DFT results

At the HSE06 level, Hf-site Co in monoclinic HfO₂ (charge +2, spin 3/2, about C1 symmetry, nucleus: O with 1 Co at 1.93 Å and 3 Hf at 2.22 to 2.67 Å, 1.93 Å from the atom with the most spin) (remark: a lower, rearranged state exists; the ground state is unsure) shows an isotropic ¹⁷O hyperfine coupling a of -8.31 MHz, an axial ¹⁷O hyperfine coupling b (A∥ = a + 2b) of -7.30 MHz, a quadrupole coupling eQVzz/h of ¹⁷O of -4.68 MHz, a field-gradient asymmetry η of 0.78, a net spin on the atom (in its Voronoi cell) of 0.123 electrons and a net s spin on the atom (in its PAW sphere) of 0.004 electrons. According to DD-PBE0 on HSE06 geometries, O-site N in α-quartz SiO₂ (space group P3₂21, trigonal) (charge 0, spin 1/2, about C1 symmetry, nucleus: O with 2 Si at 1.61 Å, 2.69 Å from the atom with the most spin, the lower in isotropic coupling's size of 2 such) has an isotropic ¹⁷O hyperfine coupling a of -1.92 MHz, an axial ¹⁷O hyperfine coupling b (A∥ = a + 2b) of -0.98 MHz, a quadrupole coupling eQVzz/h of ¹⁷O of -5.44 MHz and a net spin on the atom (in its Voronoi cell) of 0.004 electrons. According to HSE06, Al-site Ge neighboring an O vacancy in corundum (Al₂O₃) (charge 0, spin 1/2, about C1 symmetry, nucleus: O with 3 Al at 1.82 to 1.93 Å and 1 Ge at 2.05 Å, 2.05 Å from the atom with the most spin) has an isotropic ¹⁷O hyperfine coupling a of -91.5 MHz, an axial ¹⁷O hyperfine coupling b (A∥ = a + 2b) of -12.1 MHz, a quadrupole coupling eQVzz/h of ¹⁷O of 2.05 MHz, a field-gradient asymmetry η of 0.29, a net spin on the atom (in its Voronoi cell) of 0.075 electrons and a net s spin on the atom (in its PAW sphere) of 0.010 electrons. At the r2SCAN on HSE06 geometries level, Ti-site Al neighboring an O vacancy in anatase TiO₂ (space group I4₁/amd, tetragonal) (charge +2, spin 1/2, about C1 symmetry, nucleus: O with 3 Ti at 1.93 to 2.00 Å, 2.71 Å from the atom with the most spin) (remark: the defect's images may have set the spin's place; in a test radical the isotropic part was over 25% off the all-electron value) shows an isotropic ¹⁷O hyperfine coupling a of -10.7 MHz and an axial ¹⁷O hyperfine coupling b (A∥ = a + 2b) of -8.05 MHz.